Computed values

Task: estimate the r2SCAN meta-GGA result for Ba2WMoO8 [I-4].
Answer: maximum longitudinal piezoelectric modulus e 0.01 C/m2, longitudinal piezoelectric d constant maximised over direction 0.2 pC/N, maximum shear piezoelectric charge constant 0.5 pC/N, magnitude of the piezoelectric charge constant under hydrostatic pressure 0.0 pC/N, maximum longitudinal piezoelectric voltage coefficient 2.2 mV m/N and highest electromechanical coupling constant K² (thickness mode) 0.0 %

Q: What does r2SCAN+U and HSE06 give for V2ZrSr3O9 [C2]?
A: The maximum longitudinal piezoelectric modulus e is 2.80 C/m2, the longitudinal piezoelectric d constant maximised over direction is 11.1 pC/N, the maximum shear piezoelectric charge constant is 21.7 pC/N, the magnitude of the piezoelectric charge constant under hydrostatic pressure is 6.4 pC/N, the maximum longitudinal piezoelectric voltage coefficient is 19.0 mV m/N and the highest electromechanical coupling constant K² (thickness mode) is 4.4 %.